| formula | system | theory | remark | result |
|---|---|---|---|---|
| gas-phase reaction Al(CH2CHCH2)(N(CH3)2)2 → Al(CH2CHCH)(N(CH3)2) + HN(CH3)2 | - | r2SCAN+rVV10//PBE0-D3(BJ) | the same calculation in ωB97M-V missed its lab check on main-group barriers; the saddle lies below the separated products | activation enthalpy at 298 K (one step) 137.1 kJ/mol |
| reaction of Nb(CH3O)5 with SiH4 to form Nb(CH3O)4(SiH3) and CH3OH in the gas phase | - | PW6B95-D3(BJ)//ωB97X-D3(BJ) | not checked against measurements | activation enthalpy at 298 K (from separated reactants, singlet path) 122.8 kJ/mol |
| gas-phase reaction Hf(CH3)2Cp2 + cyclo[NHSiH2NHSiH2] → Hf(NHSiH2NHSiH2(cyclo[CHCHCHCHCH]))(CH3)2Cp | second reactant: a molecular model of a silazane ring of two Si; surface modeled: silicon nitride | PW6B95-D3(BJ)//ωB97X-D3(BJ) | not checked against measurements; another of the model's groups binds in the highest saddle, which may lie too low; a structure keeps a stray imaginary mode; part of the path wasn't followed, so the barrier may be higher | activation enthalpy at 298 K (from separated reactants, singlet path) 75.7 kJ/mol |
| gas-phase reaction GeCl3(OEt) → GeHCl3 + MeCHO | - | ωB97M-V//PBE0-D3(BJ) | not checked against measurements | activation enthalpy at 298 K (one step) 275.0 kJ/mol; Gibbs energy of activation at 298 K and 1 bar (one step) 272 kJ/mol; Gibbs energy of activation at 500 K and 1 bar (one step) 270 kJ/mol; Gibbs energy of activation at 700 K and 1 bar (one step) 268 kJ/mol |
| gas-phase reaction WO2I2 + NH3 → WO2I(NH2) + HI | - | r2SCAN-D4//PBE0-D3(BJ) | not checked against measurements; the barrier from the reactants' complex may be much higher | activation enthalpy at 298 K (one step, from separated reactants) 56.0 kJ/mol |
| gas-phase reaction P(OEt)3 + NH3 → P(NH2)(OEt)2 + EtOH | - | r2SCAN-D4//PBE0-D3(BJ) | not checked against measurements; the barrier from the reactants' complex may be much higher | activation enthalpy at 298 K (one step, from separated reactants) 193.7 kJ/mol |
| protolytic elimination of CH3CHCH2 from Pt(CH2CHCH2)2 + CH3OH to form Pt(CH2CHCH2)(CH3O) in the gas phase | - | r2SCAN-D4//ωB97X-D3(BJ) | the same calculation in ωB97M-V missed its lab check on activation energies; the saddle lies below the separated products | activation enthalpy at 298 K (from separated reactants, singlet path) 37.7 kJ/mol |
| gas-phase reaction SiH3(NEt2) → SiH(NEt2) + H2 | - | PBE0-D3(BJ) | the same calculation in ωB97M-V missed its lab check | activation enthalpy at 298 K (one step) 238.2 kJ/mol; activation entropy at 298 K and 1 bar (one step) -3 J/(mol K) |
| the gas-phase reaction Te(NiPr2)2 → Te(NHiPr)(NiPr2) + propene | - | ωB97M(2)//PBE0-D3(BJ) | not checked against measurements | activation enthalpy at 298 K (one step) 265.0 kJ/mol |
| gas-phase reaction Ti(OiPr)4 + H2 → TiH(OiPr)3 + iPrOH | - | r2SCAN-D4//PBE0-D3(BJ) | not checked against measurements; the saddle lies below the separated products | activation enthalpy at 298 K (one step, from separated reactants) 133.8 kJ/mol |
| gas-phase protolysis Rh(Me-amd)(CO)2 + HCl → RhCl(CO)2 + HMe-amd | HMe-amd: N,N'-dimethylacetamidine, Me-amd: N,N'-dimethylacetamidinate | r2SCAN-D4//ωB97X-D3(BJ) | the same calculation in ωB97M-V missed its lab check on activation energies; the saddle lies below the separated products | activation enthalpy at 298 K (from separated reactants, singlet path) -26.8 kJ/mol |
| gas-phase reaction AsH2Et → AsH3 + C2H4 | - | CCSD(T)//PBE0-D3(BJ) | not checked against measurements | activation enthalpy at 298 K (one step) 260.9 kJ/mol |
| the gas-phase reaction WOCl4 + H2O → WOCl3(OH) + HCl | - | PBE0-D3(BJ) | not checked against measurements; the barrier from the reactants' complex may be much higher | activation enthalpy at 298 K (one step, from separated reactants) 16.5 kJ/mol; activation entropy at 298 K and 1 bar (one step, from separated reactants) -144 J/(mol K) |
| gas-phase reaction Hf(iPr)4 → HfH(iPr)3 + propene | - | PBE0-D3(BJ) | not checked against measurements; the saddle lies below the separated products | activation enthalpy at 298 K (one step) 112.9 kJ/mol; activation entropy at 298 K and 1 bar (one step) -27 J/(mol K) |
| the gas-phase oxidative addition Mo(CO)5 + SiH2Cl2 → MoH(SiHCl2)(CO)5 | - | PBE0-D3(BJ)//ωB97X-D3(BJ) (ωB97X-V for some structures) | the same calculation in ωB97M-V missed its lab check on activation energies | activation enthalpy at 298 K (from separated reactants, singlet path) -74.0 kJ/mol |
| gas-phase reaction NiI2 + NH3 → NiI(NH2) + HI | - | r2SCAN-D4//PBE0-D3(BJ) | not checked against measurements; the saddle lies below the separated products; the barrier from the reactants' complex may be much higher | activation enthalpy at 298 K (one step, from separated reactants) 84.4 kJ/mol |